Simulation summary

crystal & case & theory & remark & result \\
\hline
Ni(CH3N(CH3)CH2CHN(CH3)CH3) adsorbed on Ni-terminated δ-Ni2Si(100) (axes b < a < c) & - & rev-vdW-DF2 & - & shortest bond from adsorbate Ni to surface Si 2.33 Å; shortest bond from adsorbate Ni to surface Ni 2.45 Å; shortest bond from adsorbate N to surface Ni 2.06 Å; Ni-N bond length within the adsorbate 1.98 Å; longest C-N bond length within the adsorbate 1.49 Å; Ni-C bond length within the adsorbate 1.94 Å \\
Ni(CH3CH(CH3)NC(CH2)NCH(CH3)CH3)(iPr-amd) adsorbed on Ni/Si-terminated NiSi(111) & iPr-amd: N,N'-diisopropylacetamidinate & rev-vdW-DF2 & some starts fell apart, so it may be short-lived & shortest bond from adsorbate Ni to surface Si 2.19 Å; shortest bond from adsorbate C to surface Si 1.99 Å; shortest bond from adsorbate N to surface Si 1.78 Å; longest C-C bond length within the adsorbate 1.54 Å; longest C-N bond length within the adsorbate 1.51 Å; longest Ni-N bond length within the adsorbate 2.13 Å \\
Ni(iPr-amd)2 adsorbed on Si-terminated NiSi2(111) & iPr-amd: N,N'-diisopropylacetamidinate & rev-vdW-DF2 & - & shortest bond from adsorbate Ni to surface Si 2.22 Å; shortest bond from adsorbate Ni to surface Ni 2.50 Å; shortest bond from adsorbate N to surface Si 1.81 Å; longest C-C bond length within the adsorbate 1.54 Å; longest C-N bond length within the adsorbate 1.49 Å; Ni-N bond length within the adsorbate 2.02 Å \\